Simulation summary

According to hybrid DFT (HSE06), an O vacancy in a stack of monoclinic HfO2(010) between TiN(001) electrodes with 7.5 more O per nm² (7.4 Å from the electrode's outer plane at interface 1, in the monoclinic HfO2, at a site bonded to 3 Hf, 9.4×10¹³ per cm²) (remark: one site in one model; a lone defect's would differ; not checked against measurements) has a defect formation energy for electrons exchanged with the electrode Fermi level, with respect to O$_2$ molecules of 5.93 eV, an E(O in the electrode on an inner N site, that N displaced towards or into the interface) − E(O at this site) of 5.36 eV, a scavenging energy for moving this site's O into an existing N vacancy in the electrode (negative = favourable) of 1.19 eV and an energy cost of taking O from this site to the nearer interface (negative = energy gain) of 3.67 eV.